## La3NdFe4O12 in Pm
r2SCAN linear response results
magnon bandwidth by linear response: 103 meV
Curie-Weiss temperature by linear response: -823 K
magnon speed by linear response: 35.9 km/s

## orthorhombic Fe2MnS5Tl2 in Imm2
r2SCAN linear response results
magnon bandwidth by linear response: 177 meV
Curie-Weiss temperature by linear response: -1337 K

## tetragonal CaFe2Se4 in P4/nbm
r2SCAN linear response results
magnon bandwidth by linear response: 196 meV
Curie-Weiss temperature by linear response: -1691 K
magnon speed by linear response: 98.2 km/s
mean-field Néel temperature by linear response: 1588 K

## orthorhombic FFe2K3Te4 in Imm2
r2SCAN linear response results
magnon bandwidth by linear response: 129 meV
Curie-Weiss temperature by linear response: -1088 K
magnon speed by linear response: 55.4 km/s

## monoclinic Li2O3Re in C2/c
r2SCAN linear response results
magnon bandwidth by linear response: 488 meV
Curie-Weiss temperature by linear response: -1626 K
magnon speed by linear response: 199.2 km/s

## Mn2O3 in Immm
r2SCAN linear response results
magnon bandwidth by linear response: 208 meV
Curie-Weiss temperature by linear response: 606 K
magnon speed by linear response: 16.3 km/s
measured: Mn2O3 (γ, I41/amd): Curie-Weiss temperature = -150 K (approximate)

## VPSe3 in R-3
r2SCAN linear response results
magnon bandwidth by linear response: 124 meV
Curie-Weiss temperature by linear response: -585 K
magnon speed by linear response: 47.6 km/s

## orthorhombic F6FeNiRb in Pmmm
r2SCAN linear response results
magnon bandwidth by linear response: 115 meV
Curie-Weiss temperature by linear response: -362 K
magnon speed by linear response: 21.8 km/s

## rhombohedral AsCrIn2Te3 in R3m
r2SCAN linear response results
magnon bandwidth by linear response: 150 meV
Curie-Weiss temperature by linear response: 572 K

## tetragonal CuO2Sr in P42/mmc
r2SCAN linear response results
magnon bandwidth by linear response: 659 meV
magnon speed by linear response: 254.0 km/s

## cubic ordered Rb0.5K0.5PdF3 in Fm-3m
r2SCAN linear response results
magnon bandwidth by linear response: 377 meV
Curie-Weiss temperature by linear response: -1024 K
magnon speed by linear response: 142.5 km/s

## Li2MnN2 in Ibam
r2SCAN linear response results
magnon bandwidth by linear response: 526 meV
Curie-Weiss temperature by linear response: -2090 K
magnon speed by linear response: 200.1 km/s

## RbCoF3 in Pm-3m
r2SCAN linear response results
magnon bandwidth by linear response: 46 meV
Curie-Weiss temperature by linear response: -259 K
magnon speed by linear response: 16.7 km/s
measured: Curie-Weiss temperature = -180 K

## AgPbBiFe2S6 in Imm2
r2SCAN linear response results
magnon bandwidth by linear response: 145 meV
Curie-Weiss temperature by linear response: -1147 K
magnon speed by linear response: 62.3 km/s

## SmFeN2 in P3121
r2SCAN linear response results
magnon bandwidth by linear response: 354 meV
Curie-Weiss temperature by linear response: -2182 K
magnon speed by linear response: 117.6 km/s

## CuZnO2 in Pmma
r2SCAN linear response results
magnon bandwidth by linear response: 404 meV
Curie-Weiss temperature by linear response: -235 K
magnon speed by linear response: 170.9 km/s